With r2SCAN+rVV10, we obtain for ZrRuP2 (Pnma) a formation energy of -0.9 eV/atom. Calculations on In3O4 (C2/c) with DFT-r2SCAN yield a formation energy of -1.7 eV/atom.